Task: estimate the r2SCAN result for Ga substituting for Ge or Si at the NiSi0.5Ge0.5(10-1)/Si0.5Ge0.5(111) interface (1.88×10¹⁴ per cm²) (remark: an idealized interface; this method failed its lab check).
Answer: electron barrier 0.47 eV and hole barrier 0.13 eV

Q: What does HSE06 + SOC give for the In0.6875Al0.3125As0.25P0.75/In0.5625Al0.4375P0.625Sb0.375 interface, strained to InP (001)?
A: The electron barrier from the first layer into the second is 0.243 eV, the hole barrier from the first layer into the second is -0.502 eV, the theoretical first layer's gap is 1.644 eV and the theoretical second layer's gap is 1.384 eV.

Task: estimate the r2SCAN result for a MoS2 monolayer channel with a Si0.6Er0.4O1.8 dielectric (remark: a learned potential made the glass; this method failed its lab check).
Answer: insulator density 4.828 g/cm³ and insulator's optical permittivity 2.754

Task: estimate the r2SCAN+rVV10 result for Pm-3m TmIn3(111) on P63/mmc NbSe2(0001).
Answer: work of separation 1.04 J/m², shortest distance across 2.84 Å and contact potential -1.64 eV

Task: estimate the r2SCAN+rVV10 with HSE06 band edges result for the Pt2B(0001) [P63/mmc]/HfO2(001) [P42/nmc] interface (remark: this method failed a lab check: a barrier's change between two metals on one substrate).
Answer: electron barrier 2.08 eV and hole barrier 4.23 eV

Task: estimate the r2SCAN+rVV10 result for a CuZn(110)/corundum-structured Al2O3(11−20) stack (remark: this method failed a lab check: a work of adhesion's change between two substrates).
Answer: work of separation 1.00 J/m², work of adhesion (at most twice the metal's surface energy) 1.00 J/m² and contact angle 112 degrees

Task: estimate the r2SCAN+rVV10 with HSE06 band edges result for a bilayer with MoSi2N4 on top of PtTeS.
Answer: electron barrier from the lower sheet into the upper 1.652 eV

Q: What does r2SCAN+rVV10 with HSE06 band edges give for Pnma La2TiO5(001) on Pnma GeSe(001)?
A: The valence offset (film less substrate) is -2.05 eV and the conduction offset (film less substrate) is 1.71 eV.

Q: What does r2SCAN+rVV10 give for ScPt(110) [Pm-3m]/ZrIr3(110) [Pm-3m]?
A: The work of separation is 4.32 J/m², the shortest distance across is 2.52 Å and the contact potential is -1.00 eV.

Q: What does r2SCAN+rVV10 with HSE06 band edges give for SiO2(110) [I-42d] deposited on LaNbO4(110) [C2/c]?
A: The valence offset (film less substrate) is -0.87 eV and the conduction offset (film less substrate) is 1.69 eV.

Q: What does HSE06 + SOC give for the Ge/AlGaAs (Al content 37.5%) interface, strained to Al0.375Ga0.625As (110) (remark: this method failed a lab check: barrier for electrons)?
A: The electron barrier from the first layer into the second is 0.260 eV.

Task: estimate the r2SCAN+rVV10 result for MgTi2O5(001) [Cmcm]/SrTiO3(100) [Pm-3m].
Answer: work of separation 1.19 J/m², shortest distance across 1.95 Å and interface dipole -1.39 eV